DFT results

Crystal	Space group	measured	Theory	Result
Ca3As2 (tricalcium diarsenide)	Pbcn, orthorhombic	Ca3As2 (phase not stated): density = 3.03 g/cm³	DFT (r2SCAN)	ρ_calc 2.99 g/cm^3; decomposition energy ΔEd (compound minus competing phases) 36 meV atom⁻¹; cohesive energy (E_coh) 3.74 eV per atom
Ba7B16O31	P1, triclinic	-	r²SCAN, of the electrons alone, at long wavelengths	index of refraction (n) 1.622; Δn 0.147
LiSrHF2	P4/mmm	-	DFT (r2SCAN)	net magnetic moment μ 0.00 μ_B/atom
SmNbO4 (samarium orthoniobate)	P2/c, monoclinic	-	r²SCAN, Reuss's bound at 300 K	bulk modulus in the Reuss approximation at T = 300 K from the r2SCAN meta-GGA 152.7 GPa
Cs2ScBrF4	P4/mmm	-	r²SCAN+rVV10	ρ_calc 4.28 g/cm^3; cohesive energy (E_coh) 4.82 eV per atom
Pd2RhCsSb2	P-3m1, trigonal	-	DFT (PBEsol)	cell volume per atom 24.7 Å³ per atom
MgSrAsH	P3m1, trigonal	-	hybrid DFT (HSE06)	theoretical minimum vertical gap between the valence and conduction bands 2.99 eV; ρ_calc 3.84 g/cm^3; decomposition energy ΔEd (compound minus competing phases) 27 meV atom⁻¹
VSbO5	P21/m	-	r²SCAN+rVV10	ρ_calc 5.17 g/cm^3; decomposition energy ΔEd (compound minus competing phases) 120 meV atom⁻¹; cohesive energy (E_coh) 5.03 eV per atom
K3SbO3	P2_13, cubic	-	hybrid DFT (HSE06)	theoretical minimum vertical gap between the valence and conduction bands 4.42 eV; theoretical SOC-corrected band gap 4.40 eV
Sr2C2I	C2/c, monoclinic	-	DFT (r2SCAN)	spin polarization of the current (negative for minority spin) 0.0 %; lowest intraband plasma frequency over all polarization directions 1.50 eV; intraband plasma frequency maximised over crystal directions 2.74 eV; ρλ product 31.9 10⁻¹⁶ Ω m²; ρ × λ (best axis) 24.8 10⁻¹⁶ Ω m²; resistivity–mean free path product along the least favorable axis 59.5 10⁻¹⁶ Ω m²
Sn9Cu8NiMg9	P31m, trigonal	-	DFT (PBEsol)	cell volume per atom 19.3 Å³ per atom
Rb2Sn2O3	R-3m	-	hybrid DFT (HSE06)	theoretical bandgap 1.74 eV